Calculated properties

crystal	space group	case	method	E_surf [J m-2]
Nb6Cr7	R-3m	(0001) surface, no spin	PBEsol	2.75
hexagonal Zr5Ge3C(10-10)	P63/mcm	-	r2SCAN	1.74
tetragonal Ba4BiAsO(001)	I4mm	-	r2SCAN+rVV10	0.50
CuHg2InS4	I-4	(102) surface	r2SCAN	0.40